Calculated properties

Task: estimate the r²SCAN+rVV10 result for YSe2 [P4/nmm].
Answer: hyperbolic bandwidth 1.72 eV, C* 27, lightness in CIE L*a*b* colour space 62, color coordinate a* 18, b* component in CIE L*a*b* color space 20 and minimum plasma energy over polarizations 0.22 eV

Q: What does r2SCAN give for trigonal lead zinc sulfide (Pb3Zn17S17) [P3m1, No. 156]?
A: The mass per unit volume is 4.91 g/cc, the ΔE vs. competing phases is 25 meV atom⁻¹, the cohesion energy is 3.14 eV/atom and the Fermi-level density of states is 0.04 per eV per atom.